Simulation summary

β-Ga2O3, Mn atom occupying a Ga lattice site, on the 4i site with 6 O neighbours at a mean 2.00 Å by r²SCAN → distance from the Mn atom to its nearest neighbour, O (charge +1) 1.88 Å, displacement of the Mn atom from the lattice site (charge +1) 0.04 Å, distance from the Mn atom to its nearest neighbour, O (charge 0) 1.90 Å, displacement of the Mn atom from the lattice site (charge 0) 0.01 Å, distance from the Mn atom to its nearest neighbour, O (charge -1) 2.03 Å, displacement of the Mn atom from the lattice site (charge -1) 0.04 Å
ZnInGaO4 in R3m, Mn atom occupying a Zn lattice site by r²SCAN → distance from the Mn atom to its nearest neighbour, O (charge 0) 2.03 Å, displacement of the Mn atom from the lattice site (charge 0) 0.02 Å